First-principles data

When SrMgF4 (P4/mmm) is calculated with WC, the E_form is -3.56 eV/atom.
When Ti2Ge2TeO (#99) is calculated with GGA-PBEsol (remark: doubtful: it includes the strain energy of another functional's geometry), the E_form is -0.73 eV/atom.
When TaBiCs4Cl12 (#164) is calculated with GGA-PBE, the E_form is -1.64 eV/atom.
We ran rSCAN on ordered In0.5Al0.5P (#156) and found that its E_form is -0.53 eV/atom.